DFT results

## hexagonal CuSbY (P6_3/mmc), (10-13)-oriented surface
DFT (r2SCAN) results
E_vac − E_F: 3.33 eV

## TaNb2Ni9 (I4/mmm), (112) surface, no spin
DFT (r2SCAN) results
E_vac − E_F: 4.27 eV

## tetragonal Ba2Sb (I4/mmm), (001)-oriented surface
r2SCAN+rVV10 results
E_vac − E_F: 1.64 eV

## hexagonal GeNi3Pt3Si2 (P-62m), (10-11)-oriented surface, spin-paired calculation
DFT (r2SCAN) results
E_vac − E_F: 4.86 eV

## orthorhombic Cs6Cu3FeS8Se4Ta2 (Fddd), (011)-oriented surface
DFT (r2SCAN) results
E_vac − E_F: 3.39 eV

## tetragonal CuIn2Sn2 (P4bm), (310)-oriented surface
DFT (r2SCAN) results
E_vac − E_F: 4.09 eV

## trigonal BHfHg2 (P-3m1), (0001)-oriented surface
DFT (r2SCAN) results
E_vac − E_F: 4.59 eV

## monoclinic Hf2Si3V2 (P2_1/c), (110)-oriented surface
DFT (r2SCAN) results
E_vac − E_F: 4.25 eV

## Hf2Hg (P63/mmc), (0001) surface
DFT (r2SCAN) results
E_vac − E_F: 3.77 eV

## rhombohedral Lu6MgPt7 (R-3), (8-3-52)-oriented surface
DFT (r2SCAN) results
E_vac − E_F: 3.44 eV

## orthorhombic BiCLa3 (Pnma), (111)-oriented surface
DFT (r2SCAN) results
E_vac − E_F: 2.70 eV

## hexagonal Cu4LaSr (P6/mmm), (10-12)-oriented surface
DFT (r2SCAN) results
E_vac − E_F: 3.02 eV

## monoclinic La2N3Ti (C2/c), (10-1)-oriented surface
DFT (r2SCAN) results
E_vac − E_F: 2.18 eV

## tetragonal LiOs4Ta3 (P4/mmm), (113)-oriented surface
DFT (r2SCAN) results
E_vac − E_F: 4.29 eV

## orthorhombic Hf3Hg2OsRe (Cmcm), (010)-oriented surface
DFT (r2SCAN) results
E_vac − E_F: 4.00 eV

## Os2Si (P-3m1), (0001) surface
r2SCAN+rVV10 results
E_vac − E_F: 5.03 eV

## orthorhombic La2NNi (Cmcm), (111)-oriented surface, spin-paired calculation
DFT (r2SCAN) results
E_vac − E_F: 2.38 eV

## TiTaC2 (I41/amd), (001) surface
DFT (r2SCAN) results
E_vac − E_F: 3.71 eV

## tetragonal BaLa4Si3 (I4/mcm), (100)-oriented surface
DFT (r2SCAN) results
E_vac − E_F: 2.26 eV

## orthorhombic AgIn6Rh5 (Pmmm), (113)-oriented surface
r2SCAN+rVV10 results
E_vac − E_F: 4.70 eV

## Y2Ni2Sn (Immm), (001) surface, no spin
DFT (r2SCAN) results
E_vac − E_F: 2.33 eV

## trigonal HfN2Pb2Sc2 (P-3m1), (0001)-oriented surface
DFT (r2SCAN) results
E_vac − E_F: 4.72 eV

## orthorhombic Mo2Tc2Ti3 (Cmcm), (101)-oriented surface
DFT (r2SCAN) results
E_vac − E_F: 3.89 eV

## monoclinic Mg5Y (P2_1/m), (21-2)-oriented surface
DFT (r2SCAN) results
E_vac − E_F: 3.66 eV

## rhombohedral ScTc4Ti2 (R-3m), (21-37)-oriented surface
DFT (r2SCAN) results
E_vac − E_F: 3.87 eV

## monoclinic Al2Si4W3 (C2), (20-1)-oriented surface
DFT (r2SCAN) results
E_vac − E_F: 4.51 eV

## MnFe2Si3 (Cmmm), (151) surface
DFT (r2SCAN) results
E_vac − E_F: 4.50 eV

## orthorhombic Al2BeCoTi2 (Cmcm), (101)-oriented surface
DFT (r2SCAN) results
E_vac − E_F: 4.37 eV

## orthorhombic Hf3Ni4Si4 (Immm), (121)-oriented surface, spin-paired calculation
DFT (r2SCAN) results
E_vac − E_F: 4.43 eV

## monoclinic Ru2Si2Sm (P2_1/m), (10-1)-oriented surface
DFT (r2SCAN) results
E_vac − E_F: 3.63 eV

## trigonal As2HfMn (P-3m1), (01-13)-oriented surface
DFT (r2SCAN) results
E_vac − E_F: 4.31 eV

## tetragonal Gd5IrTe4 (I4/m), (110)-oriented surface
r2SCAN+rVV10 results
E_vac − E_F: 3.34 eV